Within r2SCAN, a (0001)-oriented ordered Ba₀.₅Ca₀.₅ZnGe surface (P3̄m1) (terminated by half a plane of Ba over Ge) is found to have a work function φ of 1.62 eV.